crystal, symmetry, theory, remark, energy of mixing from Ag5PS4I2 and Ag5PS4Cl2 in the Amm2 structure [meV/atom]
Ag5PS4ICl, Pm, PBE, doubtful: it includes the strain energy of another functional's geometry, -2.336